- bare Mo(110) versus α-cristobalite SiO2(101) with 4.9 OCH3 per nm², initial uptake of MoCl5 with no inhibitor, at 10 Pa precursor: transition-state theory on rev-vdW-DF2//r²SCAN+rVV10 (no better than guessing on published processes) (remark: this method missed its lab check on sticking probabilities; first steps on ideal surfaces, not a film's selectivity; the limits are for a further step that takes 1 s or no time; this approach missed its lab check on selectivity; uptake on Mo(110) may be too high; uptake on methoxylated cristobalite may be too low) lower limit of log10 of the uptake rate on Mo(110) over that on methoxylated cristobalite (250 °C) 12.7, lower limit of log10 of the uptake rate on Mo(110) over that on methoxylated cristobalite (400 °C) 11.2, lower limit of log10 of the uptake rate on Mo(110) over that on methoxylated cristobalite (550 °C) 10.2, upper limit of log10 of the uptake rate on Mo(110) over that on methoxylated cristobalite (250 °C) 31.8, upper limit of log10 of the uptake rate on Mo(110) over that on methoxylated cristobalite (400 °C) 29.0, upper limit of log10 of the uptake rate on Mo(110) over that on methoxylated cristobalite (550 °C) 27.2